DFT results

With r²SCAN, we obtain for Mg2NaAlTe4 (I-42m) (on the lattice of Mg2AgAlTe4) (remark: without LO-TO splitting) an ω_max(Γ) of 331 cm^-1.